LDA gives Al3BN3Sb (space group Amm2, no. 38) a density of states within about 0.2 eV of the Fermi level of 0.151 states/eV per atom.
r²SCAN gives PdAg (space group P2_1/m, no. 11) a volume of 16.0 Å³ per atom.
HSE06 predicts that La3Au2Si4 (space group C2/m, no. 12) has a volume of 22.7 Å³ per atom.
optB88-vdW predicts that ordered KTa0.5Nb0.5O3 (space group Cm, no. 8) (+2% [001] uniaxial strain, lateral dimensions fixed) has a hole mass (harmonic mean over directions) of 1.736 m_e.
PBEsol predicts that Y2SnTe4 (space group Cm, no. 8) (at 1.5 GPa) has a computed band gap of 0.31 eV.
MACE-MPA-0 (machine-learned potential) gives SrCu2Ga2 (space group P4/nmm, no. 129) a lowest optical phonon at the zone centre (negative if imaginary) of 29.93 cm⁻¹.
r²SCAN predicts that CoPd (space group R-3m, no. 166) (at 9 GPa) has a lattice constant a of 2.625 Å, a lattice constant c of 12.66 Å, a density of 10.90 g/cm³ and a mean distance to the nearest neighbour of 2.598 Å.
HSE06 gives Bi2GaSbTe6 (space group Cm, no. 8) an electron effective mass of 0.22 electron masses.